DFT results

RbSc<sub>3</sub>F<sub>10</sub> (space group Pmma, No. 51)
functional: DFT-r2SCAN
band-gap shift per unit pressure: 88.2 meV/GPa
calculated volume deformation potential of the band gap a<sub>V</sub>: -3.56 eV
calculated volume deformation potential of the minimum direct band gap: -3.05 eV
inverse volume compressibility: 40.4 GPa

BiMnF5 (space group C2/c)
functional: r²SCAN+U
band-gap shift per unit pressure: 33.4 meV/GPa
calculated volume deformation potential of the band gap a<sub>V</sub>: -1.64 eV
calculated volume deformation potential of the minimum direct band gap: -1.37 eV
fractional change in magnetic moment per fractional change in volume: 0.00
inverse volume compressibility: 49.0 GPa

Ag<sub>2</sub>CuAuF<sub>6</sub> (space group P-1, No. 2)
functional: DFT-r2SCAN
band-gap shift per unit pressure: -38.0 meV/GPa
calculated volume deformation potential of the band gap a<sub>V</sub>: 1.94 eV
calculated volume deformation potential of the minimum direct band gap: 1.53 eV
fractional change in magnetic moment per fractional change in volume: 0.03
inverse volume compressibility: 51.0 GPa

PbFe3O(PO4)3 (space group P21/m)
functional: r²SCAN+U
band-gap shift per unit pressure: 0.5 meV/GPa
calculated volume deformation potential of the band gap a<sub>V</sub>: -0.04 eV
fractional change in magnetic moment per fractional change in volume: 0.05
inverse volume compressibility: 85.4 GPa

CoV(PO<sub>4</sub>)<sub>2</sub> (space group P2<sub>1</sub>/m, No. 11)
functional: r²SCAN+U
band-gap shift per unit pressure: -11.9 meV/GPa
calculated volume deformation potential of the band gap a<sub>V</sub>: 0.71 eV
fractional change in magnetic moment per fractional change in volume: 0.02
inverse volume compressibility: 59.1 GPa

Ba3AsP (space group P21/c)
functional: r²SCAN+rVV10
band-gap shift per unit pressure: -41.8 meV/GPa
calculated volume deformation potential of the band gap a<sub>V</sub>: 1.23 eV
calculated volume deformation potential of the minimum direct band gap: -0.63 eV
inverse volume compressibility: 29.5 GPa

KHPO<sub>3</sub>F (space group P2<sub>1</sub>, No. 4)
functional: DFT-r2SCAN
band-gap shift per unit pressure: 136 meV/GPa
calculated volume deformation potential of the band gap a<sub>V</sub>: -2.86 eV
calculated volume deformation potential of the minimum direct band gap: -2.86 eV
inverse volume compressibility: 21.0 GPa

yttrium scandate (space group P6<sub>3</sub>/mmc, No. 194)
functional: DFT-r2SCAN
band-gap shift per unit pressure: 10.5 meV/GPa
calculated volume deformation potential of the band gap a<sub>V</sub>: -1.73 eV
calculated volume deformation potential of the minimum direct band gap: -1.73 eV
inverse volume compressibility: 164 GPa

barium cuprate (space group Cmcm, No. 63)
functional: DFT-r2SCAN
band-gap shift per unit pressure: 1.5 meV/GPa
calculated volume deformation potential of the band gap a<sub>V</sub>: -0.13 eV
calculated volume deformation potential of the minimum direct band gap: -0.20 eV
fractional change in magnetic moment per fractional change in volume: -0.10
inverse volume compressibility: 83.5 GPa
measured: BaCuO2 (Im-3m): bulk modulus = 114 GPa

yttrium dichloride (space group R3m, No. 160)
functional: r²SCAN+rVV10
band-gap shift per unit pressure: -49.3 meV/GPa
calculated volume deformation potential of the band gap a<sub>V</sub>: 1.12 eV
calculated volume deformation potential of the minimum direct band gap: 0.26 eV
fractional change in magnetic moment per fractional change in volume: -0.01
inverse volume compressibility: 22.8 GPa

NiCr<sub>2</sub>Se<sub>4</sub> (space group C2/m, No. 12)
functional: DFT-r2SCAN
band-gap shift per unit pressure: -31.9 meV/GPa
calculated volume deformation potential of the band gap a<sub>V</sub>: 2.19 eV
calculated volume deformation potential of the minimum direct band gap: 1.75 eV
fractional change in magnetic moment per fractional change in volume: 0.46
inverse volume compressibility: 68.6 GPa

C<sub>14</sub>H<sub>12</sub>MnN<sub>2</sub>O<sub>4</sub>S (space group P-1, No. 2)
functional: r²SCAN+rVV10
band-gap shift per unit pressure: -31.4 meV/GPa
calculated volume deformation potential of the band gap a<sub>V</sub>: 0.52 eV
calculated volume deformation potential of the minimum direct band gap: 0.51 eV
fractional change in magnetic moment per fractional change in volume: 0.02
inverse volume compressibility: 16.6 GPa

Ba<sub>6</sub>Zn<sub>7</sub>F<sub>26</sub> (space group C2/m, No. 12)
functional: DFT-r2SCAN
band-gap shift per unit pressure: 46.3 meV/GPa
calculated volume deformation potential of the band gap a<sub>V</sub>: -3.21 eV
calculated volume deformation potential of the minimum direct band gap: -3.10 eV
inverse volume compressibility: 69.3 GPa

YAgSnS<sub>4</sub> (space group Imma, No. 74)
functional: DFT-r2SCAN
band-gap shift per unit pressure: 21.9 meV/GPa
calculated volume deformation potential of the band gap a<sub>V</sub>: -1.39 eV
calculated volume deformation potential of the minimum direct band gap: -1.39 eV
inverse volume compressibility: 63.2 GPa

ordered Ba<sub>0.75</sub>Ca<sub>0.25</sub>Te (space group P2/c, No. 13)
functional: r²SCAN+rVV10
band-gap shift per unit pressure: -63.8 meV/GPa
calculated volume deformation potential of the band gap a<sub>V</sub>: 2.18 eV
calculated volume deformation potential of the minimum direct band gap: 2.18 eV
inverse volume compressibility: 34.2 GPa

cesium tetrachloroaurate (space group C2/c, No. 15)
functional: r²SCAN+rVV10
band-gap shift per unit pressure: -42.9 meV/GPa
calculated volume deformation potential of the band gap a<sub>V</sub>: 0.54 eV
calculated volume deformation potential of the minimum direct band gap: 1.65 eV
inverse volume compressibility: 12.7 GPa